DFT results

Calculations on a Si atom (bonded to 2 F, and to O of the surface) of intact adsorbed SiF2 on α-cristobalite SiO2(101) with 2.4 OSiMe3 and 2.4 OH per nm² (coverage 0.61 per nm²) with HSE06 ΔSCF on r²SCAN+rVV10 geometries (remark: not checked against measurements; one of several forms of this termination; at best metastable, as a reacted form is lower) yield an E$_{B}$(Si 2p3/2) − E$_{B}$(Si 2p3/2 of Si bonded to 2 F in gas-phase SiF$_{2}$) of -2.71 eV.
Calculations on the H-transfer step from adsorbed CH$_{3}$CHCHC to the Rh(100) surface, CH$_{3}$CHCHC* → CH$_{3}$CCHC* + H* with harmonic transition-state theory on rev-vdW-DF2 (remark: this method missed its lab check on barriers) yield a log10 of the forward rate constant in s⁻¹ at 200 °C of 6.0, a log10 of the forward rate constant in s⁻¹ at 300 °C of 7.2, a log10 of the forward rate constant in s⁻¹ at 400 °C of 8.0 and a log10 of the reverse rate constant in s⁻¹ at 300 °C, per site at unit coverages of 6.9.